We ran HSE06 (relaxed in HSE06) on the Cl_O defect in amorphous InGaZnO4 with a low mass density of 4.75 g cm⁻³ (average over sites) (remark: a learned potential made the glass; not checked against measurements; the sites that gave a value needn't be typical) and found that its reaction energy for filling the oxygen vacancy with ½Cl2 (charge state 0 → +1, Fermi level at the CBM, negative if favorable) is -1.68 eV and its reaction energy for filling the oxygen vacancy with ½Cl2 (charge state +2 → +1, Fermi level at the CBM, negative if favorable) is -2.59 eV. When substitutional N on the O site in amorphous In-Ga-O (In:Ga = 2:1) (at the oxygen site with four indium nearest neighbours at 2.14, 2.16, 2.20 and 2.38 Å prior to defect formation) is calculated with DD-PBE0 (remark: a learned potential made the glass; not checked against measurements, and a related check on crystals missed; one site in one model), the reaction energy for filling the oxygen vacancy with ½N2 (charge state 0 → -1, Fermi level at the CBM, negative if favorable) is 0.24 eV and the reaction energy for filling the oxygen vacancy with ½N2 (charge state +2 → -1, Fermi level at the CBM, negative if favorable) is -0.69 eV. We ran HISS on a substitutional fluorine impurity (F_O) in amorphous In-Ga-Zn-O of composition In:Ga:Zn = 1:1:2 (O site, original bond lengths 1.90 Å (Ga), 2.08 Å (Zn), 2.09 Å (In), 2.25 Å (Zn)) (remark: a learned potential made the glass; not checked against measurements; one site in one model; includes a lasting rearrangement of the glass) and found that its reaction energy for filling the oxygen vacancy with ½F2 (charge state 0 → +1, Fermi level at the CBM, negative if favorable) is -3.59 eV and its reaction energy for filling the oxygen vacancy with ½F2 (charge state +2 → +1, Fermi level at the CBM, negative if favorable) is -4.40 eV. When a substitutional fluorine impurity (F_O) in amorphous In-Ga-Zn-O of composition In:Ga:Zn = 1:1:4 (at the oxygen site with four zinc nearest neighbours at 1.99, 2.03, 2.04 and 2.09 Å prior to defect formation) is calculated with HISS (remark: a learned potential made the glass; not checked against measurements; one site in one model), the reaction energy for filling the oxygen vacancy with ½F2 (charge state 0 → +1, Fermi level at the CBM, negative if favorable) is -4.85 eV and the reaction energy for filling the oxygen vacancy with ½F2 (charge state +2 → +1, Fermi level at the CBM, negative if favorable) is -5.72 eV. When a substitutional fluorine impurity (F_O) in amorphous In-Ga-Zn-O of composition In:Ga:Zn = 3:1:1 (original O-site coordination: 1 Ga + 3 In at 2.00, 2.19, 2.32 and 2.34 Å, respectively) is calculated with HISS (remark: a learned potential made the glass; not checked against measurements; one site in one model), the reaction energy for filling the oxygen vacancy with ½F2 (charge state 0 → +1, Fermi level at the CBM, negative if favorable) is -5.79 eV and the reaction energy for filling the oxygen vacancy with ½F2 (charge state +2 → +1, Fermi level at the CBM, negative if favorable) is -5.57 eV. When substitutional N on the O site in amorphous In-Zn-O (In:Zn = 1:1) (on a threefold-coordinated O site with Zn (1.87, 1.95 Å) and In (2.03 Å) neighbors in the pristine host) is calculated with HSE (remark: a learned potential made the glass; not checked against measurements, and a related check on crystals missed; one site in one model), the reaction energy for filling the oxygen vacancy with ½N2 (charge state 0 → -1, Fermi level at the CBM, negative if favorable) is 1.62 eV and the reaction energy for filling the oxygen vacancy with ½N2 (charge state +2 → -1, Fermi level at the CBM, negative if favorable) is 1.44 eV. When a substitutional fluorine impurity (F_O) in amorphous In-Ga-Zn-O of composition In:Ga:Zn = 2:1:3 (O site, original bond lengths 1.78 Å (Ga), 1.88 Å (Zn), 1.97 Å (Zn)) is calculated with HISS (remark: a learned potential made the glass; not checked against measurements; one site in one model), the reaction energy for filling the oxygen vacancy with ½F2 (charge state 0 → +1, Fermi level at the CBM, negative if favorable) is -4.40 eV and the reaction energy for filling the oxygen vacancy with ½F2 (charge state +2 → +1, Fermi level at the CBM, negative if favorable) is -5.48 eV. When a substitutional nitrogen impurity (N_O) in amorphous In-Ga-Zn-O of composition In:Ga:Zn = 3:1:2 (at the oxygen site with four indium nearest neighbours at 2.10, 2.18, 2.21 and 2.27 Å prior to defect formation) is calculated with DD-PBE0 (remark: a learned potential made the glass; not checked against measurements, and a related check on crystals missed; one site in one model), the reaction energy for filling the oxygen vacancy with ½N2 (charge state 0 → -1, Fermi level at the CBM, negative if favorable) is 0.03 eV and the reaction energy for filling the oxygen vacancy with ½N2 (charge state +2 → -1, Fermi level at the CBM, negative if favorable) is -0.26 eV. When N on O's site in amorphous In-Ga oxide (In:Ga = 1:2) (at an O site originally bonded to Ga at 1.90 Å, Ga at 1.90 Å, Ga at 1.97 Å, In at 2.54 Å) is calculated with HSE06 (relaxed in HSE06) (remark: a learned potential made the glass; not checked against measurements, and a related check on crystals missed; one site in one model), the reaction energy for filling the oxygen vacancy with ½N2 (charge state 0 → -1, Fermi level at the CBM, negative if favorable) is -1.70 eV and the reaction energy for filling the oxygen vacancy with ½N2 (charge state +2 → -1, Fermi level at the CBM, negative if favorable) is -1.77 eV. When substitutional N on the O site in amorphous In-Ga-O (In:Ga = 3:1) (original O-site coordination: 1 Ga + 3 In at 1.91, 2.20, 2.21 and 2.33 Å, respectively) is calculated with HSE (remark: a learned potential made the glass; not checked against measurements, and a related check on crystals missed; one site in one model), the reaction energy for filling the oxygen vacancy with ½N2 (charge state 0 → -1, Fermi level at the CBM, negative if favorable) is -0.16 eV and the reaction energy for filling the oxygen vacancy with ½N2 (charge state +2 → -1, Fermi level at the CBM, negative if favorable) is 0.79 eV. When a substitutional fluorine impurity (F_O) in amorphous In-Ga-Zn-O of composition In:Ga:Zn = 1:2:1 (O site, pre-defect nearest-neighbor distances 1.84 Å (Ga), 1.93 Å (Ga), 2.10 Å (In), 2.30 Å (Zn)) is calculated with HISS (remark: a learned potential made the glass; not checked against measurements; one site in one model), the reaction energy for filling the oxygen vacancy with ½F2 (charge state 0 → +1, Fermi level at the CBM, negative if favorable) is -3.57 eV and the reaction energy for filling the oxygen vacancy with ½F2 (charge state +2 → +1, Fermi level at the CBM, negative if favorable) is -5.06 eV. When Cl on O's site in amorphous In-Zn oxide (In:Zn = 1:2) (mean over sites) is calculated with HSE (remark: a learned potential made the glass; not checked against measurements; the sites that gave a value needn't be typical), the reaction energy for filling the oxygen vacancy with ½Cl2 (charge state 0 → +1, Fermi level at the CBM, negative if favorable) is -1.66 eV and the reaction energy for filling the oxygen vacancy with ½Cl2 (charge state +2 → +1, Fermi level at the CBM, negative if favorable) is -1.62 eV. When a substitutional chlorine impurity (Cl_O) in amorphous In-Ga-Zn-O of composition In:Ga:Zn = 4:2:3 (O site, defect-free cell: d(O–Ga) = 1.82 Å, d(O–Zn) = 1.97, 2.02 Å, d(O–In) = 2.26 Å) is calculated with HISS (remark: a learned potential made the glass; not checked against measurements; one site in one model; includes a lasting rearrangement of the glass), the reaction energy for filling the oxygen vacancy with ½Cl2 (charge state 0 → +1, Fermi level at the CBM, negative if favorable) is -1.76 eV and the reaction energy for filling the oxygen vacancy with ½Cl2 (charge state +2 → +1, Fermi level at the CBM, negative if favorable) is -1.89 eV. We ran HSE06 (relaxed in HSE06) on substitutional N on the O site in amorphous In-Zn-O (In:Zn = 1:3) (average over sites) (remark: a learned potential made the glass; not checked against measurements, and a related check on crystals missed; the sites that gave a value needn't be typical) and found that its reaction energy for filling the oxygen vacancy with ½N2 (charge state 0 → -1, Fermi level at the CBM, negative if favorable) is 0.56 eV and its reaction energy for filling the oxygen vacancy with ½N2 (charge state +2 → -1, Fermi level at the CBM, negative if favorable) is 0.92 eV. We ran DD-PBE0 on Cl on O's site in amorphous Ga-Zn oxide (Ga:Zn = 2:1) (at an O site originally bonded to Ga at 1.82 Å, Ga at 1.84 Å, Zn at 1.95 Å) (remark: a learned potential made the glass; not checked against measurements; one site in one model; includes a lasting rearrangement of the glass) and found that its reaction energy for filling the oxygen vacancy with ½Cl2 (charge state 0 → +1, Fermi level at the CBM, negative if favorable) is -0.37 eV and its reaction energy for filling the oxygen vacancy with ½Cl2 (charge state +2 → +1, Fermi level at the CBM, negative if favorable) is -2.55 eV. We ran HSE on a substitutional nitrogen impurity (N_O) in amorphous In-Ga-Zn-O of composition In:Ga:Zn = 1:4:1 (O site, first coordination shell in the undefected structure: 3 Ga at 1.83, 1.87, 1.97 Å) (remark: a learned potential made the glass; not checked against measurements, and a related check on crystals missed; one site in one model) and found that its reaction energy for filling the oxygen vacancy with ½N2 (charge state 0 → -1, Fermi level at the CBM, negative if favorable) is -0.70 eV and its reaction energy for filling the oxygen vacancy with ½N2 (charge state +2 → -1, Fermi level at the CBM, negative if favorable) is -1.39 eV. We ran HSE06 (relaxed in HSE06) on F on O's site in amorphous In-Ga-Zn oxide (In:Ga:Zn = 2:3:1) (at an O site originally bonded to Ga at 1.84 Å, Ga at 1.87 Å, In at 2.07 Å) (remark: a learned potential made the glass; not checked against measurements; one site in one model; the glass itself moved as HSE06 relaxed it) and found that its reaction energy for filling the oxygen vacancy with ½F2 (charge state 0 → +1, Fermi level at the CBM, negative if favorable) is -3.51 eV and its reaction energy for filling the oxygen vacancy with ½F2 (charge state +2 → +1, Fermi level at the CBM, negative if favorable) is -5.21 eV. When a substitutional fluorine impurity (F_O) in amorphous In-Ga-Zn-O of composition In:Ga:Zn = 2:1:2 (at the oxygen site bound to zinc at 2.03 and 2.08 Å and to indium at 2.11 and 2.25 Å prior to defect formation) is calculated with HSE (remark: a learned potential made the glass; not checked against measurements; one site in one model; includes a lasting rearrangement of the glass), the reaction energy for filling the oxygen vacancy with ½F2 (charge state 0 → +1, Fermi level at the CBM, negative if favorable) is -4.52 eV and the reaction energy for filling the oxygen vacancy with ½F2 (charge state +2 → +1, Fermi level at the CBM, negative if favorable) is -3.87 eV. We ran HSE06 (relaxed in HSE06) on a substitutional nitrogen impurity (N_O) in amorphous In-Ga-Zn-O of composition In:Ga:Zn = 4:1:1 (average over sites) (remark: a learned potential made the glass; not checked against measurements, and a related check on crystals missed; only 7 of 14 sites gave a value; the sites that gave a value needn't be typical) and found that its reaction energy for filling the oxygen vacancy with ½N2 (charge state 0 → -1, Fermi level at the CBM, negative if favorable) is 1.04 eV. We ran HISS on a substitutional chlorine impurity (Cl_O) in amorphous In-Ga-Zn-O of composition In:Ga:Zn = 3:2:1 (original local environment of the O site: 1 Ga at 1.88 Å, 1 Zn at 1.98 Å, 2 In at 2.36 and 2.58 Å) (remark: a learned potential made the glass; not checked against measurements; one site in one model) and found that its reaction energy for filling the oxygen vacancy with ½Cl2 (charge state 0 → +1, Fermi level at the CBM, negative if favorable) is -3.00 eV and its reaction energy for filling the oxygen vacancy with ½Cl2 (charge state +2 → +1, Fermi level at the CBM, negative if favorable) is -3.57 eV. When substitutional Cl on the O site in amorphous In-Zn-O (In:Zn = 5:1) (average over sites) is calculated with HSE (remark: a learned potential made the glass; not checked against measurements; the sites that gave a value needn't be typical), the reaction energy for filling the oxygen vacancy with ½Cl2 (charge state +2 → +1, Fermi level at the CBM, negative if favorable) is -1.39 eV and the reaction energy for filling the oxygen vacancy with ½Cl2 (charge state 0 → +1, Fermi level at the CBM, negative if favorable) is -2.70 eV. We ran HSE on a substitutional fluorine impurity (F_O) in amorphous In2O3 (O site, first coordination shell in the undefected structure: 3 In at 2.09, 2.14, 2.17 Å) (remark: a learned potential made the glass; not checked against measurements; one site in one model) and found that its reaction energy for filling the oxygen vacancy with ½F2 (charge state +2 → +1, Fermi level at the CBM, negative if favorable) is -3.12 eV. When a substitutional nitrogen impurity (N_O) in amorphous In-Ga-Zn-O of composition In:Ga:Zn = 2:1:1 (at the oxygen site bound to zinc at 1.99 and 2.02 Å and to indium at 2.15 and 2.17 Å prior to defect formation) is calculated with HISS (remark: a learned potential made the glass; not checked against measurements, and a related check on crystals missed; one site in one model), the reaction energy for filling the oxygen vacancy with ½N2 (charge state 0 → -1, Fermi level at the CBM, negative if favorable) is -0.58 eV and the reaction energy for filling the oxygen vacancy with ½N2 (charge state +2 → -1, Fermi level at the CBM, negative if favorable) is -1.88 eV. When a substitutional fluorine impurity (F_O) in amorphous In-Ga-Zn-O of composition In:Ga:Zn = 1:3:2 (on a threefold-coordinated O site with Ga (1.82, 1.88 Å) and Zn (1.94 Å) neighbors in the pristine host) is calculated with r²SCAN (remark: a learned potential made the glass; not checked against measurements; one site in one model), the reaction energy for filling the oxygen vacancy with ½F2 (charge state 0 → +1, Fermi level at the CBM, negative if favorable) is -4.34 eV and the reaction energy for filling the oxygen vacancy with ½F2 (charge state +2 → +1, Fermi level at the CBM, negative if favorable) is -5.00 eV. We ran HSE on a substitutional chlorine impurity (Cl_O) in amorphous In-Ga-Zn-O of composition In:Ga:Zn = 10:1:1 (O site, original bond lengths 1.84 Å (Ga), 2.04 Å (In), 2.14 Å (In)) (remark: a learned potential made the glass; not checked against measurements; one site in one model; includes a lasting rearrangement of the glass) and found that its reaction energy for filling the oxygen vacancy with ½Cl2 (charge state 0 → +1, Fermi level at the CBM, negative if favorable) is -1.63 eV and its reaction energy for filling the oxygen vacancy with ½Cl2 (charge state +2 → +1, Fermi level at the CBM, negative if favorable) is -1.51 eV. We ran r²SCAN on substitutional N on the O site in amorphous Ga-Zn-O (Ga:Zn = 1:2) (original O-site coordination: 1 Ga + 3 Zn at 1.92, 1.96, 1.99 and 2.09 Å, respectively) (remark: a learned potential made the glass; not checked against measurements, and a related check on crystals missed; one site in one model) and found that its reaction energy for filling the oxygen vacancy with ½N2 (charge state 0 → -1, Fermi level at the CBM, negative if favorable) is 0.18 eV and its reaction energy for filling the oxygen vacancy with ½N2 (charge state +2 → -1, Fermi level at the CBM, negative if favorable) is -0.10 eV. We ran DD-PBE0 on Cl on O's site in amorphous Ga-Zn oxide (Ga:Zn = 1:1) (at an O site originally bonded to Ga at 1.84 Å, Ga at 1.86 Å, Zn at 1.94 Å) (remark: a learned potential made the glass; not checked against measurements; one site in one model) and found that its reaction energy for filling the oxygen vacancy with ½Cl2 (charge state 0 → +1, Fermi level at the CBM, negative if favorable) is -0.48 eV and its reaction energy for filling the oxygen vacancy with ½Cl2 (charge state +2 → +1, Fermi level at the CBM, negative if favorable) is -2.65 eV. When N on O's site in amorphous In-Zn oxide (In:Zn = 2:1) (at an O site originally bonded to In at 2.09 Å, In at 2.22 Å, In at 2.25 Å, Zn at 2.47 Å) is calculated with HISS (remark: a learned potential made the glass; not checked against measurements, and a related check on crystals missed; one site in one model; includes a lasting rearrangement of the glass), the reaction energy for filling the oxygen vacancy with ½N2 (charge state 0 → -1, Fermi level at the CBM, negative if favorable) is 0.51 eV and the reaction energy for filling the oxygen vacancy with ½N2 (charge state +2 → -1, Fermi level at the CBM, negative if favorable) is 1.51 eV. We ran HSE on substitutional N on the O site in amorphous In-Ga-O (In:Ga = 1:1) (O site, first coordination shell in the undefected structure: 3 Ga at 1.85, 1.88, 2.04 Å) (remark: a learned potential made the glass; not checked against measurements, and a related check on crystals missed; one site in one model) and found that its reaction energy for filling the oxygen vacancy with ½N2 (charge state 0 → -1, Fermi level at the CBM, negative if favorable) is -0.19 eV and its reaction energy for filling the oxygen vacancy with ½N2 (charge state +2 → -1, Fermi level at the CBM, negative if favorable) is 0.04 eV. When substitutional F on the O site in amorphous Ga-Zn-O (Ga:Zn = 1:5) (at the oxygen site with four zinc nearest neighbours at 1.89, 1.94, 1.96 and 2.19 Å prior to defect formation) is calculated with r²SCAN (remark: a learned potential made the glass; not checked against measurements; one site in one model), the reaction energy for filling the oxygen vacancy with ½F2 (charge state 0 → +1, Fermi level at the CBM, negative if favorable) is -4.07 eV and the reaction energy for filling the oxygen vacancy with ½F2 (charge state +2 → +1, Fermi level at the CBM, negative if favorable) is -4.40 eV. We ran DD-PBE0 on a substitutional nitrogen impurity (N_O) in amorphous Ga2O3 (average over sites) (remark: a learned potential made the glass; not checked against measurements, and a related check on crystals missed) and found that its reaction energy for filling the oxygen vacancy with ½N2 (charge state 0 → -1, Fermi level at the CBM, negative if favorable) is -1.38 eV and its reaction energy for filling the oxygen vacancy with ½N2 (charge state +2 → -1, Fermi level at the CBM, negative if favorable) is -4.05 eV. When substitutional N on the O site in amorphous In-Ga-O (In:Ga = 1:5) (O site, first coordination shell in the undefected structure: 3 Ga at 1.84, 1.90, 1.98 Å) is calculated with HSE (remark: a learned potential made the glass; not checked against measurements, and a related check on crystals missed; one site in one model; includes a lasting rearrangement of the glass), the reaction energy for filling the oxygen vacancy with ½N2 (charge state 0 → -1, Fermi level at the CBM, negative if favorable) is -0.43 eV and the reaction energy for filling the oxygen vacancy with ½N2 (charge state +2 → -1, Fermi level at the CBM, negative if favorable) is -0.78 eV.